Calculated properties

Crystal  System  Method  Remark  S–V pair migration energy along [-101] (Cu sites) [eV]  S–V pair migration energy along [1-21] (Cu sites) [eV]  E_m^[-101] (S interstitial/interstitialcy) [eV]  E_m^[1-21] (S interstitial/interstitialcy) [eV]
S diffusion along the coherent interface of Cu(111) with two sheets of h-BN  domain-matched at 1:1 surface unit cells, 0° twist, BN carrying strains of 0.7% and 0.7%  RPBE+D4  the same calculation in r2SCAN missed its lab check; an idealized interface  0.63  0.63  0.04  0.04